Simulation summary

zinc-blende GaAs [F-43m], -0.5% uniaxial strain along [110]
functional: PBEsol
calculated smallest direct gap: 0.401 eV
experiment: unstrained GaAs (F-43m): band gap = 1.5 eV (300 K)